{"compound": "InGaZnO4 in the amorphous phase", "system": "O atom (neighbours Ga at 1.85 Å (which has 4 O), Zn at 1.94 Å (4 O), Ga at 1.95 Å (5 O)), non-defective cell, melt-quench realization 8, spectrum broadened by 1 eV, photon energies calibrated using the experimental ZnO peak", "method": "LAK with a full core hole on r²SCAN geometries", "remark": "such values missed their lab check; a learned potential made the glass", "O K-edge absorption threshold (taken at a cross-section of 0.25 Mb) [eV]": 532.32, "spectral centroid E_c of the oxygen K-edge absorption in the range 528 to 548 eV [eV]": 538.81, "O K-edge XAS peak position (only peak) [eV]": 536.5}
{"compound": "non-crystalline In–Ga–Zn oxide with [In]:[Ga]:[Zn] = 1:1:2", "system": "O atom (neighbours Ga at 1.83 Å (which has 4 O), Ga at 1.96 Å (5 O), Zn at 2.00 Å (4 O)), non-defective cell, melt-quench realization 1, spectrum broadened by 1 eV, photon energies calibrated using the experimental ZnO peak", "method": "r²SCAN with a full core hole", "remark": "such values missed their lab check; a learned potential made the glass", "O K-edge absorption threshold (taken at a cross-section of 0.25 Mb) [eV]": 532.15, "spectral centroid E_c of the oxygen K-edge absorption in the range 528 to 548 eV [eV]": 538.94, "oxygen K-edge absorption peak energy (1st of 3 peaks) [eV]": 533.8, "O K-edge XAS peak position (peak 2 of 3) [eV]": 541.5, "O K-edge XAS peak energy E_peak (3rd of 3) [eV]": 547.3}